TaKO<sub>2</sub>F in No. 152 was studied in r²SCAN, where its G equals 72 GPa and its modulus of elasticity equals 185 GPa.
CaInSi in P3m1 was studied in r²SCAN, where its G equals 32 GPa and its modulus of elasticity equals 79 GPa.
Mo<sub>3</sub>CsO<sub>8</sub> in No. 164 was studied in r2SCAN+U, where its G equals 18 GPa and its modulus of elasticity equals 44 GPa.
Within r²SCAN, Ta<sub>3</sub>CuO<sub>8</sub> in No. 189 is found to have a G of 60 GPa and a modulus of elasticity of 167 GPa.
Within r²SCAN, CsCl-type BeNi is found to have a G of 70 GPa and a modulus of elasticity of 188 GPa. Experimentally, it has a Young's modulus of 186 GPa (B2).
AlSb<sub>3</sub>O<sub>6</sub> in No. 4 was studied in r2SCAN+rVV10, where its G equals 23 GPa and its modulus of elasticity equals 57 GPa.
Lu<sub>3</sub>O<sub>4</sub>F in No. 5 was studied in r²SCAN, where its G equals 52.5 GPa and its modulus of elasticity equals 138 GPa.
YVO4 in I41/amd was studied in r2SCAN+rVV10, where its G equals 53 GPa and its modulus of elasticity equals 142 GPa. In the lab, YVO4 (I41/amd) shows a Young's modulus of 133 GPa.
Mn<sub>2</sub>HgSr<sub>4</sub>O<sub>9</sub> in No. 150 was studied in r2SCAN+U, where its G equals 58 GPa and its modulus of elasticity equals 147 GPa.
Within r²SCAN, BeZn<sub>4</sub>O<sub>5</sub> in No. 4 is found to have a G of 57 GPa and a modulus of elasticity of 153 GPa.
Within r²SCAN, MoOsB3 in P63mc is found to have a G of 227 GPa and a modulus of elasticity of 550 GPa.
Within r2SCAN+D4, PtBi6Te2 in P-3m1 is found to have a G of 17 GPa and a modulus of elasticity of 44 GPa.